Computed values

Q: What does RPBE//rev-vdW-DF2 give for the reaction TiCpCl3* → TiCl3* + (Cp)* on Si-terminated C54-TiSi2(111) precovered with 8.8 Si per nm² (lateral cell area: 1.36 nm²)?
A: The transition-state energy relative to the gas-phase reactant is 2.42 eV.

Task: estimate the result of a mean-field microkinetic model on rev-vdW-DF2 (worse than guessing on published processes) for thermal ALD of Co on Co(0001) from Co(iPr-amd)2, then HCOOH (doses: 10 Pa for 2 s then 100 Pa for 10 s, with 5 s purges, iPr-amd: N,N'-diisopropylacetamidinate) (remark: this model missed its lab check; may miss an oxide, with no Hubbard U; the precursor already loosens a ligand as it lands; the model has no sink for the precursor's carbon, so any that stays limits growth; saturation is unsure, as dense layers rebuild the surface; no growth of Co, with solid C favoured; that may be false, as this functional puts deposition too far uphill).
Answer: net Co deposition per ALD cycle at 100 °C 0.00 atoms/nm² and net Co deposition per ALD cycle at 200 °C 0.00 atoms/nm²